First-principles data

Calculations on gaseous Cr(C5H4Me)2 (from the crystal with space group P21/c, 4 formula units per primitive cell) with r2SCAN on an unrelaxed geometry taken from a crystal yield an energy of the S = 2 state relative to the S = 1 state of 127 kJ/mol and an energy of the S = 0 state relative to the S = 1 state of 135 kJ/mol.